KMgPO4 (P21)
functional: r2SCAN meta-GGA
ε_inf: 2.29
lowest Γ-point optical vibrational wavenumber: 39 cm-1
highest Γ-point phonon frequency including LO–TO splitting: 1148 cm-1
mean polar phonon frequency: 84 cm-1